[B2GP-PLYP-D3(BJ)//ωB97X-D3(BJ)] the gas-phase ion-pair formation e⁻ + Si2H3 → SiH2Si⁺ + H⁻ + e⁻, parent molecule: disilenyl radical (remark: not checked against measurements): 0 K thermochemical limit for the reaction = 9.92 eV